| Compound | Case | Theory | Remark | Core-level O 1s binding energy (from the vacuum level of the adsorbate-free surface, calibrated to one measured line) [eV] | Core-level O 1s binding-energy shift (relative to the substrate's own line) [eV] |
|---|---|---|---|---|---|
| amorphous SiO2 with 4.1 OH groups/nm² | surface O atom (bonded to Si, and to Hf of the adsorbate; 0.1 Å below the adsorbate-free surface's top heavy atom) beside the adsorbed product of the step O-H* + O-Hf(OMe)3* → (O)2Hf(OMe)2* + MeOH (earlier: Hf(OMe)4 monomer binds at O-H and loses OMe as MeOH), coverage 0.69 per nm² | PBEsol ΔSCF on r2SCAN+rVV10 geometries | its lab check passed, but had no case like this; one small patch, and a learned potential made the glass; the surface is metastable, as it has a lower form; the product may have lower forms | 537.15 | -1.01 |